Formula	Space group	System	Method	Remark	Result
Zn₃MnTe₄	P4̄2m	(110) in-plane biaxial strain of +1.6%, no out-of-plane cell relaxation	LDA	-	magnetization M 0.00 Bohr magnetons per atom
SnZnBeSiAs₄	I4̄	-	PET-MAD-S 1.6+D3(BJ) (machine-learned potential)	-	average volume per atom 21.6 A^3/atom
ZrCu₂Te₃	C2/m	under an applied pressure of 8 GPa	MACE-MPA-0 (machine-learned potential)	-	lowest zone-center optical phonon frequency (negative if imaginary) 41.48 1/cm
CdPbTeO6	P312	-	PBEsol	without LO-TO splitting	top zone-centre optical mode 641 1/cm
Cd4STeSe2	Pc	-	HSE06	-	average volume per atom 29.5 A^3/atom
GaPSSe₃	P1	at the lattice parameters of AlPSSe₃	r2SCAN	-	average distance from each atom to its closest neighbor 2.177 Å; average distance from the Ga site to its 4 nearest neighbors 2.397 Å
ordered In₀.₄Al₀.₆As₀.₄Sb₀.₆	R3m	(0001) in-plane biaxial strain of -4.5%, no out-of-plane cell relaxation	r2SCAN	-	lowest zone-center optical phonon frequency (negative if imaginary) 32.13 1/cm
ordered Sr₀.₅Ca₀.₅HfN₂	P4mm	-0.8% equibiaxial strain in (001)	r2SCAN	without LO-TO splitting	top zone-centre optical mode 749 1/cm
Al₁₀ReMn	Imm2	-	AM05	-	ΔE_mix vs. P6̄2m MnAl₅ and P6̄2m ReAl₅ 3.856 meV atom⁻¹
AlCuCo₂	I4/mmm	-	WC	-	DOS within ~0.2 eV of EF 1.472 states/eV per atom; average Fermi velocity 2.068 10⁵ m/s; spin polarisation of the electronic states near the Fermi level -74.51 %; maximum local spin moment 1.046 μB
Hg3BiClI2	Pm	on the lattice of Cd3BiClI2	PBEsol	without LO-TO splitting	top zone-centre optical mode 202 1/cm
SnSi₂	Imma	-2.25% equibiaxial strain in (001)	rSCAN	-	calculated energy band gap 0.00 eV
RuNi₃Nb₈	C2/m	-	PBEsol	-	lowest zone-center optical phonon frequency (negative if imaginary) 89.36 1/cm
monoclinic NO2	P21/c	at 4 GPa	optB88-vdW	-	calculated energy band gap 2.40 eV
ZrRhBi	F-43m	-	RS-DDH	-	calculated energy band gap 1.25 eV
Nb₃Ta₂Ti	P4/mmm	under uniaxial strain of -1.5% in the [110] direction	CHGNet 0.3.0 (machine-learned potential)	-	average volume per atom 18.2 A^3/atom